Computed values

At the GGA-PBEsol level, hexagonal yttrium dicarbide (YC2) (P6/mmm, hexagonal) shows an elastic Debye temperature of 675.7 K. According to GGA-PBE, cubic K2O6SbTa (Fm-3m, cubic) has an elastic Debye temperature of 615.8 K. According to GGA-PBEsol, ScYGaN3 (P3m1) has an elastic Debye temperature of 544.4 K. At the GGA-PBEsol level, orthorhombic ferrous disulfide (FeS2) (Pnnm, orthorhombic) (with the lattice vectors of FeSe2) shows an elastic Debye temperature of 554.8 K. Experiment gives unstrained FeS2 (phase not stated) a Debye temperature of 645 K (calorimetric, low-temperature limit).